Calculated properties

rhombohedral Pb₅C₄Ge [R3m, rhombohedral] | r2SCAN+rVV10 | N(E) within ~0.2 eV of E_F 0.183 states/eV per atom
tetragonal CuNaB₂Te₄ [I422, tetragonal] | DFT (PBE) (remark: doubtful) | N(E) within ~0.2 eV of E_F 0.123 states/eV per atom